Compound & Theory & Remark & Thermochemical threshold energy at 0 K [eV] \\
\hline
dissociative electron attachment to gas-phase RhF$_{2}$(OH) yielding F⁻ and RhF(OH) & PBE0-D3(BJ)//ωB97X-D3(BJ) & not checked against measurements & -0.26 \\